Computed values

Crystal  Symmetry  Method  Volume [Å³/atom]
ZrOs2Sn  Fm-3m, #225  PBEsol  16.6
Ni3Ag7  C2/m, #12  PBEsol  14.7